ScZrRuAg [P4mm, #99] was studied in PET-OMat-S (machine-learned potential), where its compression modulus equals 104 GPa. Within HSE06, a neutral vacant Co site in VRuCoSi3 [R3m, #160] (periodic cell with 24 atoms) is found to have a near-Fermi-level density of states (DOS, window half-width ≈ 0.4 eV) of 0.373 states/eV per atom.